compound	symmetry	case	method	result
CuNi2Sn	Amm2, no. 38	-	GGA-PBE	lattice constant a 4.297 Å; lattice constant b 5.359 Å; lattice constant c 9.353 Å
MnP-type platinum monosilicide	-	Al_Si defect, 12.5% Al substitution	GGA-PBEsol	lattice constant a 5.562 Å; lattice constant b 3.606 Å; lattice constant c 5.954 Å; mean distance from the doped site to its 8 nearest neighbours 2.633 Å; change in volume per atom 0.224 %
AIS (AgInS2)	Fdd2, no. 43	Hg_Ag defect, -1% (110) epitaxial strain, dopant fraction 1/8	GGA-PBEsol	lattice constant a 8.122 Å; lattice constant b 8.389 Å; lattice constant c 11.23 Å; mean distance from the doped site to its 4 nearest neighbours 2.574 Å; change in volume per atom 1.148 %
hafnium germanate (HfGeO4)	Cmmm, no. 65	N_O defect (next to 1 Ge and 2 Hf), 6.25% N substitution	GGA-PBE	lattice constant a 6.573 Å; lattice constant b 6.700 Å; lattice constant c 3.091 Å; mean distance from the doped site to its 3 nearest neighbours 2.053 Å; change in volume per atom 0.729 %
C15 CaPd2	Fd-3m, no. 227	Ni_Pd defect, 1 in every 16 substituted	GGA-PBE	lattice constant a 7.711 Å; mean distance from the doped site to its 6 nearest neighbours 2.636 Å; change in volume per atom -1.176 %
C2SiTa	P3m1, no. 156	-	GGA-PBE	lattice constant a 3.218 Å; lattice constant c 5.554 Å
SbPO5	C2/c	N substituting for O (site 3 of 3), 1 in 20	LDA	lattice constant a 6.732 Å; lattice constant b 8.071 Å; lattice constant c 7.035 Å; mean distance from the doped site to its nearest neighbour 1.623 Å; change in volume per atom 0.693 %
ordered GaSe0.5S0.5	R3m, no. 160	Cd_Ga defect (next to 1 Ga and 3 S), 12.5% Cd substitution	PBE+D3(BJ)	lattice constant a 3.749 Å; lattice constant c 22.86 Å; mean distance from the doped site to its 4 nearest neighbours 2.536 Å; change in volume per atom 1.122 %